PBEsol gives Sb_Si (site 1 of 6) in Ni2PdSi3 (P4mm) (1 of 24 replaced) a density of states within about 0.4 eV of the Fermi level of 0.337 states/eV per atom.

r²SCAN predicts that PtLaGe3 (Fmm2) has a density of states within about 0.4 eV of the Fermi level of 0.256 states/eV per atom.

v2-sregTM gives V_Zr^{×} in Zn6AgZr2 (P6/mmm) (periodic cell with 27 atoms) a density of states within about 0.4 eV of the Fermi level of 0.545 states/eV per atom.

MS-PBEl gives Nb6WZn (I4/mmm) a density of states within about 0.4 eV of the Fermi level of 0.984 states/eV per atom.